Simulation summary

formula, space group, system, method, result
K2Fr4ICl5, "P-3m1, #164", external pressure of 4 GPa, r²SCAN, hole eff. mass (directional harmonic avg.) 1.281 m_0
Zr2Sn2S7Se, "P3m1, #156", -, rev-vdW-DF2, hole eff. mass (directional harmonic avg.) 0.307 m_0; median photon energy hν for optical transitions 4.050 eV
C7H8Te, "P2_1, #4", cell parameters taken from C7H8Se, r2SCAN+rVV10, hole eff. mass (directional harmonic avg.) 2.024 m_0
BiMg6Ca3Sb2As3, "P31m, #157", -, TPSS, hole eff. mass (directional harmonic avg.) 0.251 m_0